Simulation summary

tetragonal MgLaLuO4 (magnesium lanthanum lutetium oxide) (space group I4mm), at p = 12 GPa / DFT-PBEsol / cell volume per atom: 11.6 Å³/atom
tetragonal In2PAs (space group I-42d) / r2SCAN+D4 / formation energy per atom: -0.37 eV per atom